| crystal | system | theory | remark | result |
|---|---|---|---|---|
| substrate-free Hf0.5Zr0.5O2 film with a thickness of 3 cation layers, cut parallel to the (001) plane of the polar Pca21 crystal | polar axis c, Hf and Zr in alternate planes, with 1 × (F⁻ added on the positive face and O replaced by F on the negative face) per 26 Å² cell | r²SCAN+rVV10 | not checked against measurements; the k-mesh can miss a band edge | ionization potential (IP) on the positive-polarization side 6.04 eV; ionisation energy at the polarisation's negative face 7.38 eV; EA of the positively polarized surface 2.51 eV; electron affinity χ of the negatively poled surface 3.84 eV; computed electronic band gap (counting any surface states) 3.53 eV |
| free-standing (001) slab of tetragonal (P42/nmc) HfO2 with 6 cation layers | indexed on a 3.6 × 3.6 × 5.2 Å cell, with 2 HF taken up on each face per 25 Å² cell | one-shot HSE06 on r²SCAN+rVV10 orbitals and geometries | this method missed its lab check; it may have no barrier to the lower form; sensitive to the arrangement of H; only metastable; the k-mesh can miss a band edge | IP (bulk VBM, average of both sides) 8.62 eV |
| free-standing (110) slab of monoclinic (P21/c) ZrO2 with 8 cation layers | 2×1 cell, bare | one-shot HSE06 on r²SCAN+rVV10 orbitals and geometries | not checked against measurements; the k-mesh can miss a band edge | ionisation potential averaged over the two faces 6.79 eV; electron affinity referenced to the mean vacuum level of the two surfaces 1.46 eV; computed electronic band gap (counting any surface states) 5.33 eV |